{"formula": "WO3 with an amorphous structure", "case": "reaction W-O + H2 → W-H + H-O of one molecule with one W-O bond, at one 2.02 Å bond picked as typical, with the attacked W bonded to 5 O, and the leaving O to 2 W at an angle of 170° to the bond, at the transition state", "xc": "r2SCAN+rVV10", "remark": "a learned potential made the glass; its cells are open ones, with large voids; reducing the cations instead may be far more favourable; the attacked bond doesn't fully break", "Bader charge on W at the site of attack [e]": 2.77, "Bader charge on the leaving O atom [e]": -1.19, "net Bader charge on the reacting molecule's attacking H [e]": -0.46, "Bader charge of the transferred hydrogen [e]": 0.66}
{"formula": "amorphous In-Zn oxide (In:Zn = 5:1)", "case": "O atom (bonded to 3 In and 1 Zn; 3.93 Å from the defect) at an O vacancy holding one H (charge +1; as H on metal; the missing O was bonded to 4 In; nearest metals In at 2.0 Å, In at 2.4 Å, In at 2.4 Å, In at 2.9 Å and In at 3.4 Å)", "xc": "r2SCAN", "remark": "not checked against measurements; a learned potential made the glass; without the cell's charged background, about 0.2 eV higher per unit of positive charge; with the core hole its sign may differ", "initial-state contribution to the O 1s binding energy shift from the average over O atoms in the defect-free film [eV]": -0.13, "initial-state O 1s core-level shift (CLS) from the same atom's binding energy in the pristine structure [eV]": 0.07}
{"formula": "OH-terminated α-cristobalite SiO2(101) with 4.9 OH nm⁻² as single silanols", "case": "reaction O-Zr(C5H5)(NMe2)2* + O → O-Zr(C5H5)(NMe2)(NMeCH2)* + OH (hydrogen abstraction by a radical; following O-H* + ZrCp(NMe2)3 → O-Zr(C5H5)(NMe2)2* + HNMe2; the grafted Zr is bonded to one O of the surface), 1.63 nm² cell", "xc": "r2SCAN+rVV10", "change in slab dipole per cell along the outward normal from before to after the step, once any volatile product has left [e Å]": -0.03}
{"formula": "amorphous indium gallium zinc oxide with an atomic ratio of In:Ga:Zn = 2:3:1", "case": "In atom (neighbours O at 2.03, 2.11, 2.11 and 2.12 Å; nearest metal Zn at 2.85 Å; 2.0 Å from the defect) at an O vacancy (charge +2; the missing O was bonded to 2 In, 1 Ga and 1 Zn; nearest metals In at 2.0 Å, Zn at 2.0 Å, In at 2.4 Å, Ga at 2.6 Å and Ga at 3.6 Å)", "xc": "LAK ΔSCF on r2SCAN geometries", "remark": "not checked against measurements; a learned potential made the glass; without the cell's charged background, about 0.2 eV higher per unit of positive charge", "In 3d core-level shift (CLS) from the mean In binding energy in the pristine film [eV]": 0.70}
{"formula": "amorphous In-Ga oxide (In:Ga = 1:5)", "case": "Ga atom (bonded to 5 O; 3.97 Å from the defect) at an O vacancy with one H 3.2 Å away (charge -1; as H on metal; the missing O was bonded to 3 Ga; the metals nearest to the vacant site are Ga at 1.6 Å, In at 1.8 Å, Ga at 2.1 Å, Ga at 3.1 Å and Ga at 3.4 Å)", "xc": "LAK on r2SCAN geometries", "remark": "such values missed their lab check; a learned potential made the glass; metals trap two of the electrons, and in HSE06 such forms are almost never as stable as charge +1", "⁷¹Ga quadrupole coupling constant (C_Q) [MHz]": 18.2}
{"formula": "Ta3N5", "sg": "Cmcm", "case": "Pb on Ta's site, on the 8f site with 6 N neighbours at a mean 2.09 Å, with the pure elements as reservoirs", "xc": "r2SCAN with HSE06 band edges", "remark": "not checked against measurements", "defect formation enthalpy with the Fermi energy at midgap [eV]": 7.80, "defect charge state q (E_F at midgap) [e]": -1}
{"formula": "copper", "sg": "Fm-3m", "case": "niobium atoms randomly occupying copper lattice sites, 12.0 per 100 lattice sites, atoms at rest, averaged over directions", "xc": "PBEsol + Kubo-Greenwood", "ρ_res [micro-ohm cm]": 124, "ratio of residual resistivity ρ_0 to defect content [μΩ cm per % of sites]": 10}
{"formula": "AuAl2", "sg": "Fm-3m", "case": "dissolved Pd, rich limits set by the pure elements or spontaneous vacancies, ignoring other compounds", "xc": "optB86b-vdW on r2SCAN geometries", "remark": "the same calculation in r2SCAN missed its lab check", "equilibrium activation energy for diffusion by the Al vacancy mechanism, relative to its most stable site (Au-rich limit) [eV]": 2.25, "equilibrium activation energy for diffusion by the Al vacancy mechanism, relative to its most stable site (Al-rich limit) [eV]": 4.89}
{"formula": "zinc-blende GaP", "sg": "F-43m", "case": "interstitial Ca, in the lowest form on its migration path", "xc": "r2SCAN", "remark": "not checked against measurements", "defect relaxation volume in charge state +2 at E_F = E_VBM [Å³]": 27.5, "relaxation volume for q = +2, E_F at the CBM [Å³]": 21.4}
{"formula": "Si-substituted GaP (F-43m, 3.12% Si occupancy on the Ga site, 7.7×10²⁰ cm⁻³)", "case": "periodic array of neutral dopants, at the undoped r2SCAN lattice, no spin-orbit coupling", "xc": "LAK on r2SCAN geometries", "remark": "the same calculation in HSE06 missed its lab check; the sampled k-points may miss some valleys", "E_F − E_V [eV]": 2.389, "optical effective mass of electrons m*_opt [m_e]": 0.470, "unscreened Drude plasma energy [eV]": 1.50}
{"formula": "bare Al(111)", "case": "ordered monolayer of the alcohol C10H5F17O (R-OH → RO* + ½ H2, R = 1H,1H,2H,2H-perfluorodecyl), 3.63 molecules per nm², 1 per cell", "xc": "optB88-vdW on rev-vdW-DF2 geometries", "remark": "this kind of calculation missed its lab check; such changes were mostly too negative; noisy by about 0.05 eV; a thicker slab binds a little more weakly", "work function change upon coating [eV]": 0.15}
{"formula": "amorphous indium gallium zinc oxide with an atomic ratio of In:Ga:Zn = 1:1:2", "case": "O atom (neighbours Ga at 1.81 Å (which has 4 O), Zn at 1.96 Å (4 O), In at 2.02 Å (5 O)), defect-free, quenched sample 8, 1 eV broadening, energy scale calibrated to ZnO's measured peak", "xc": "r2SCAN with half a core hole", "remark": "such values missed their lab check; a learned potential made the glass", "onset energy of the oxygen K-edge NEXAFS spectrum at the 0.25 Mb level [eV]": 531.92, "centroid energy of the O K-edge absorption spectrum between 528 and 548 eV [eV]": 538.91, "X-ray absorption peak energy E_p (O K edge, 1st of 2 peaks) [eV]": 533.1, "O K-edge photoabsorption peak location (no. 2 of 2) [eV]": 537.7}
{"formula": "GeO2-on-germanium system with (001) substrate orientation", "case": "O atom (bonded to 2 Ge at 1.76 to 1.77 Å with an angle of 154°; 1.8 Å from the defect's centre; 0.5 Å into the Ge from the interface) at a Ge dangling bond (backed by two Ge and one O) (charge 0; spin moment 1 μB; 0.8 Å into the Ge from the interface) in a stack", "xc": "r2SCAN ΔSCF on HSE06 geometries", "remark": "atoms' shifts narrowly missed their lab check; one small model of the interface; the mean of any spin-split line; includes this model's interface dipole", "O 1s BE shift (reference: mean peak position inside the amorphous GeO2, defect absent) [eV]": -1.41}
{"formula": "amorphous gallium zinc oxide with an atomic Ga:Zn ratio of 5:1", "case": "O atom (bonded to 2 Ga; 3.81 Å from the defect) at an O vacancy (charge +2; the missing O was bonded to 3 Ga; nearest metals Ga at 1.6 Å, Ga at 2.2 Å, Ga at 2.6 Å, Ga at 3.3 Å and Ga at 3.4 Å)", "xc": "r2SCAN", "remark": "not checked against measurements; a learned potential made the glass; includes a lasting rearrangement of the glass; without the cell's charged background, about 0.2 eV higher per unit of positive charge; with the core hole its sign may differ", "initial-state contribution to the O 1s binding energy shift from the average over O atoms in the defect-free film [eV]": -1.11, "initial-state O 1s core-level shift (CLS) from the same atom's binding energy in the pristine structure [eV]": 0.39}
{"formula": "tantalum disilicide", "sg": "P6222", "case": "interstitial vanadium", "xc": "r2SCAN", "net Bader charge of vanadium [e]": 0.10, "atomic magnetic moment of vanadium [μ_B]": 0, "relaxation volume [Å³]": 19.9, "nearest V–Si separation [angstrom]": 2.17, "nearest V–Ta separation [angstrom]": 2.59}
{"formula": "H-terminated Si0.5Ge0.5(100)-(2×1) (one H per dimer atom)", "case": "band of the Ge-H stretch of GeH bonded to Ge and two Si (one mode per cell) at the reacting site after the step Si-H* + Hf(NEtMe)4 → Si-Hf(NEtMe)3* + HNEtMe, 1.2 nm² cell", "xc": "PBEsol", "remark": "one random arrangement of the alloy; the product may have lower forms", "mean length of the bonds involved in the stretch [angstrom]": 1.553}
{"formula": "orthorhombic (Pca2_1) ZrO2(111) ferroelectric capacitor with Ru(0001) electrodes at zero bias", "case": "6 cation planes thick, hcp Ru strained to fit the film, abrupt single-domain model, polarization counted from cubic fluorite, polarized from bottom to top, with one O vacancy just above cation plane 1 from the bottom (by its place in the cubic fluorite), on a site that is fourfold in the bulk, one per 46 Å², neutral cell, planes counted from the interface that the polarization points away from", "xc": "r2SCAN+rVV10", "remark": "not checked against measurements", "cation–anion polar displacement along the film normal in cation plane 1 [angstrom]": -0.14, "cation–anion polar displacement along the film normal in cation plane 2 [angstrom]": 0.20, "cation–anion polar displacement along the film normal in cation plane 3 [angstrom]": 0.18, "cation–anion polar displacement along the film normal in cation plane 4 [angstrom]": 0.19, "cation–anion polar displacement along the film normal in cation plane 5 [angstrom]": 0.19, "cation–anion polar displacement along the film normal in cation plane 6 [angstrom]": 0.24}
{"formula": "alpha-germanium", "case": "Co_Ge, at the measured lattice, charge -2, spin 3/2, about Td symmetry, nucleus: Ge with 1 Co at 2.35 Å and 3 Ge at 2.45 Å, 2.35 Å from the atom with the most spin, mean of 4 alike", "xc": "DD-PBE0 on HSE06 geometries", "remark": "the isotropic part lacks core polarization", "⁷³Ge Fermi contact hyperfine interaction [MHz]": -12.9, "anisotropic ⁷³Ge hyperfine coupling constant b (A∥ = a + 2b) [MHz]": -0.43}
{"formula": "magnesium oxide", "sg": "Fm-3m", "case": "Al_Mg–V_O pair, charge +1, atom: Al with 5 O at 1.94 to 1.98 Å, part of the defect", "xc": "r2SCAN ΔSCF", "remark": "such values missed their lab check, which had only other elements", "Al 2p binding energy minus that of aluminum substituting for magnesium in charge state +1 [eV]": -0.66, "initial-state term of ΔE_B(Al 2p) (reference: Al on the Mg site, defect charge +1) [eV]": -0.14, "core-hole screening contribution to the Al 2p binding-energy shift with respect to substitutional Al_Mg with charge +1 [eV]": -0.52}
{"formula": "m-hafnium oxide", "case": "Si_Hf–V_O pair, on the O site with 3 Hf neighbours at a mean 2.08 Å, net spin 0 μB at charge -2 and 1 μB at charge -3, in a metastable form at charge -3", "xc": "r2SCAN", "remark": "a lower electronic state was found; it has rearranged away from the named sites; one charge is never the lowest (negative U); from an extrapolated curve; such values missed their lab check", "energy released on relaxing charge state -3 from the equilibrium geometry of charge state -2 to its own [eV]": 0.79, "Huang–Rhys factor S for relaxation in charge state -3 from the geometry of charge state -2": 30}
{"formula": "Ce:MgZnO2 (Pmc2₁) at [Ce] = 6.6×10²⁰ cm⁻³, i.e. 3.12% of the Zn sites", "case": "ordered alloy, periodic array of neutral dopants, at the undoped r2SCAN lattice, no spin-orbit coupling", "xc": "r2SCAN", "remark": "not checked against measurements; its carriers are neither clearly free nor bound", "mean energy of the second-lowest majority-spin Ce f level in the conduction band (above the valence band edge) [eV]": 4.65, "bottom of the second-lowest majority-spin Ce f level in the conduction band (above the valence band edge) [eV]": 3.98, "top of the second-lowest majority-spin Ce f level in the conduction band (above the valence band edge) [eV]": 5.12, "filling of the second-lowest majority-spin Ce f level in the conduction band [%]": 0.0, "share on Ce of the second-lowest majority-spin Ce f level in the conduction band [%]": 83}
{"formula": "sinoite (disilicon dinitride oxide)", "case": "B_Si–B_Si pair, charge -1, spin 1/2, about C1 symmetry, nucleus: B with 1 O at 1.47 Å and 3 N at 1.55 to 1.69 Å, part of the defect, 1.69 Å from the atom with the most spin", "xc": "r2SCAN on HSE06 geometries", "C_Q(¹¹B) [MHz]": 0.80, "integrated spin magnetization in the atom's Voronoi volume [electrons]": -0.014}
{"formula": "diamond cubic silicon", "sg": "Fd-3m", "case": "Au_Si–Ga_Si pair, net spin 1 μB at charge +1 and 2 μB at charge 0", "xc": "HISS", "remark": "the spin is unsure; the carrier changes its orbital on the way; from an extrapolated curve; such barriers missed their lab check, and real ones can be far lower", "classical hole-capture energy barrier from the crossing of the configuration-coordinate curves, initial charge 0 [eV]": 0.04}
{"formula": "H3PO4-assisted aqueous-phase reaction GeH(GeH3)2-GeH3 + H2O (Ge–Ge cleavage, Ge cluster model)", "case": "3 further explicit waters, etchant at 1 mol/L, direct path with no adduct", "xc": "PBE0-D3(BJ)/SMD//B3LYP-D4", "remark": "this method missed its lab check", "Gibbs free energy of the reactant complex relative to the separated reactants at 25 °C [kJ/mol]": 20.0, "ΔG(INT) relative to isolated reactants (bond cleaved, new group on central atom, T = 25 °C) [kJ/mol]": 161.8, "ΔG(separated reactants → product complex) at 25 °C [kJ/mol]": 55.3}